Simulation summary

| formula | space group | system | method | remark | result |
|---|---|---|---|---|---|
| PtSeO₄ | Cmcm | P = 7.5 GPa | optB88-vdW | - | average electron effective mass 0.49 m₀ |
| Ca2Au4GaGe3 | P-4m2 | -0.5% uniaxial strain along [001] | PBEsol | - | density of states within about 0.2 eV of the Fermi energy 0.408 states/eV per atom; strain energy per atom 0.176 meV/atom; uniaxial stress σ (positive in tension) -0.419 GPa |
| Sc₂Cu₂Sn | P4/mbm | - | PBEsol | - | reflectance at 589 nm 54.37 %; refractive index at 589 nm 3.442; extinction coefficient at 589 nm 3.231; refractive index at 193 nm 1.452; extinction coefficient at 193 nm 2.427 |
| TaSiGe | P3₁12 | - | optB86b-vdW | - | density of states within about 0.2 eV of the Fermi energy 0.351 states/eV per atom |
| ordered CdS₀.₄Se₀.₆ | I4/mmm | - | HSE06 | - | calculated Eg (direct) 1.466 eV |
| chromium titanium aluminum carbide (TiCr₂AlC₂) | P6₃/mmc | - | HISS | - | density of states within about 0.4 eV of the Fermi energy 0.183 states/eV per atom; spin polarization P close to the Fermi level -16.56 %; largest local magnetic moment (spin contribution) 2.322 Bohr magnetons |
| AuCu3-type uranium trialuminide | - | uniaxial strain ε = +2.25% along [001] | r2SCAN | not the ground state | density of states within about 0.2 eV of the Fermi energy 0.655 states/eV per atom; spin polarization P close to the Fermi level 38.49 %; largest local magnetic moment (spin contribution) 2.236 Bohr magnetons; strain energy per atom 4.548 meV/atom; uniaxial stress σ (positive in tension) 3.305 GPa |
| Ba₃ZrTi₂O₉ | Amm2 | - | PBEsol | - | average electron effective mass 0.62 m₀ |
| MnPt₂Co | I4/mmm | - | PBEsol | not the ground state | density of states within about 0.2 eV of the Fermi energy 1.201 states/eV per atom; average Fermi velocity 2.659 10⁵ m/s; spin polarization P close to the Fermi level 15.70 %; shear modulus (VRH average) 105.4 GPa; isotropic Young's modulus in the Voigt–Reuss–Hill (VRH) scheme 269.4 GPa; C11 282.2 GPa |
| Fe₆In₂SnSb | P-6m2 | keeping the Pd₆In₂SnSb lattice | PBEsol | - | net magnetization 1.42 Bohr magnetons per atom |
| K₂CrSe₂ | Ibam | - | LDA | not the ground state | net magnetization 0.80 Bohr magnetons per atom |
| Cr7Pt | I4/mmm | - | MACE-MPA-0 (machine-learned potential) | - | volume 12.5 Å³/atom |